When Ru on Al's site in Al7BN8 (Cm) (an ordered alloy, on the 4b site with 4 N neighbours at a mean 1.90 Å) is calculated with r²SCAN, the distance from the Ru atom to its nearest neighbour, N (charge 0) is 2.00 Å, the displacement of the Ru atom from the lattice site (charge 0) is 0.25 Å, the distance from the Ru atom to its nearest neighbour, N (charge -1) is 2.10 Å and the displacement of the Ru atom from the lattice site (charge -1) is 0.35 Å.